Computed values

- Li-Mg-Pd-Hg compound LiMgPdHg (space group No. 216): GGA-PBE cell parameter a 6.515 angstrom, calculated density 8.126 g/cm³, mean nearest-neighbor separation 2.821 angstrom, minimum distance between any two atoms 2.821 angstrom
- Hf3Ge3N4O6 (space group Amm2): r2SCAN+rVV10 (remark: doubtful) hole conductivity effective mass (directional harmonic mean) 0.933 mₑ
- calcium cobalt arsenide CaCo2As2, (101)-oriented film, thickness: approx. 7 Å, indexing: ordered cell, substitution: Si for outermost As: GGA-PBEsol mean nearest-neighbor separation 2.317 angstrom, thickness between the outermost atoms 6.278 angstrom, substituent–host NN distance in the slab 2.122 angstrom
- Hf2CSn MAX phase, neutral Sn-on-Hf antisite (SnHf), pure-element reservoirs, 32-atom supercell: MACE-MPA-0 (machine-learned potential) ΔEf 3.81 eV
- Ir3Te4Se4 (space group No. 2), S substitutional on Se (SSe) (3-fold site), 1 out of 12: GGA-PBEsol substitution energy 0.12 eV
- titanium vanadium silicide TiVSi4 (space group No. 13): GGA-PBE heat of formation -0.50 eV/atom
- TiGeCSi(11-20) surface (space group No. 156), t_film = 3.6 Å: GGA-PBEsol surface energy γ 1.24 J/m^2
- zirconium silicide ZrSi2 (space group No. 63), (1 1 0) surface, t_film = 10.7 Å: GGA-PBE work function φ 3.11 eV; vs experiment: ZrSi2 (Cmcm): work function 4.1 eV
- Sr2MgWO6 (space group I4/m), (100) surface, 8.2 Å film: DFT-LDA calculated minimum direct band gap 1.841 eV; vs experiment: bulk Sr2MgWO6 (I4/m): optical gap 3.6 eV (onset of absorption, approximate)
- MgSiO3(1 0 0) surface (space group No. 12), t_film = 10.4 Å: GGA-PBE IP 6.52 eV
- ordered AlSb0.75As0.25 (space group No. 215), Si substitutional on Al (SiAl), 1 out of 16: revPBE+D3(BJ) substitution energy 1.54 eV
- palladium germanide PdGe, (001)-oriented film, thickness of about 10 Å, with substitution of the outermost Ge by Si: rVV10 work function φ 4.74 eV
- ordered Mg0.5Zn0.5O(11-20) surface (space group No. 187), t_film = 5.3 Å: rigid-ion Morse (force field) surface energy γ 1.15 J/m^2
- indium aluminum gallium sulfide In3Al2GaS6, two-dimensional structure: HSE calculated Eg 2.95 eV
- KMgBi (space group P4/nmm), neutral O interstitial, 24-atom cell, from the pure elements: r²SCAN ΔEf -2.64 eV
- Ba3Al2Si2 (space group Immm), (100) surface, 10.6 Å film: GGA-PBEsol work function φ 2.99 eV